First-principles data

At the r²SCAN+rVV10 level, the reaction [C6H5N]H* + Ru(EtCp)2 → [C6H5N]Ru(EtCp)* + EtCpH (Ru(EtCp)2 = bis(ethylcyclopentadienyl)ruthenium) at a full inhibitor layer of aniline (bound by aniline → C6H6N* + ½ H2; 2.7 per nm²) on W(110) (clean surface) (supercell area of 1.48 nm²) (remark: not checked against measurements) shows an E_TS relative to the separated reactants of 2.53 eV, an activation barrier from the adsorbed state of 3.56 eV and a reaction energy to the adsorbed products, relative to the separated reactants of 2.50 eV.

At the r²SCAN+rVV10 level, the reaction [C4H9S]* + RuCpEt(CO)2 → [C4H9S]Ru(C5H5)Et(CO)* + CO (RuCpEt(CO)2 = dicarbonyl(cyclopentadienyl)(ethyl)ruthenium) at a full inhibitor layer of butanethiol (bound by BuSH → C4H9S* + ½ H2; 5.6 per nm²), less one molecule per cell, on clean (100)-oriented TiN surface (supercell area of 1.78 nm²) (remark: not checked against measurements; a higher saddle may lie on the way; from a constrained structure, not a true saddle; the reference layer relaxed to a lower form) shows an E_TS relative to the separated reactants of 2.85 eV.

At the optB88-vdW//r²SCAN+rVV10 level, the reaction O-H* + HfCl4 → O-HfCl3* + HCl at a full inhibitor layer of benzoic acid (bound by PhCOOH + OH* → C7H5O2* + H2O; 5.0 per nm²), less one molecule per cell, on a-HfO2 with an OH site density of 6.7 sites/nm² (supercell area of 1.19 nm²) (remark: not checked against measurements; a higher saddle may lie on the way; a surface atom is drawn up, over an unknown barrier; an unconfirmed saddle; one patch of a glass that a learned potential made; the inhibitors move aside, over an unknown barrier) shows an E_TS relative to the separated reactants of 0.14 eV, an activation barrier from the adsorbed state of 0.81 eV and an inhibitor-induced shift in transition-state energy (inhibited minus uninhibited surface, each at its best site) of 1.63 eV.

According to ωB97M-V//r²SCAN+rVV10, the reaction O-H* + MoO2Cl2 → O-MoO2Cl* + HCl at a full inhibitor layer of phenol (bound by phenol + OH* → C6H5O* + H2O; 4.1 per nm²), less one molecule per cell, on a-SiO2 with an OH site density of 4.1 sites/nm² (supercell area of 1.45 nm²) (remark: not checked against measurements; one patch of a glass that a learned potential made; the slab has a lower form) has an E_TS relative to the separated reactants of 0.91 eV, an activation barrier from the adsorbed state of 1.50 eV, a reaction energy to the adsorbed products, relative to the separated reactants of 0.65 eV and an energy of the separated products relative to the separated reactants of 0.18 eV.

At the r²SCAN+rVV10 level, the reaction Ru-[C4H10Si]* + HfCl4 → Ru-HfCl3* + [C4H10Si]Cl at a full inhibitor layer of butylsilane (bound by SiH3(nBu) → SiC4H10* + H2; 6.3 per nm²) on Ru(0001) (clean surface) (supercell area of 1.57 nm²) (remark: not checked against measurements; from a constrained structure, not a true saddle; the reference layer relaxed to a lower form) shows an E_TS relative to the separated reactants of 4.69 eV and an activation barrier from the adsorbed state of 5.06 eV.

According to optB88-vdW//r²SCAN+rVV10, the reaction [C6H6N]* + Ir(MeCp)(chd) → MeCp* + [C6H6N]Ir(chd) (Ir(MeCp)(chd) = (1,3-cyclohexadiene)(methylcyclopentadienyl)iridium) at a full inhibitor layer of aniline (bound by aniline → C6H6N* + ½ H2; 5.4 per nm²), less one molecule per cell, on Cu(111) (clean surface) (supercell area of 1.48 nm²) (remark: not checked against measurements; an inhibitor lifts off the surface, over an unknown barrier; from a constrained structure, not a true saddle; includes a rearrangement of the surface; the products lie above the transition state; the top may be a constrained point on the way into the layer) has an E_TS relative to the separated reactants of 1.35 eV.